Computed values

- Nb6WPt [I4/mmm], (100) face, t_film = 9.2 Å: SOGGA calculated band gap Eg 0.00 eV
- BeZn3S2Se2 [R3m], (11-20) face, t_film = 7.6 Å: DFT-PBEsol calculated band gap Eg 2.52 eV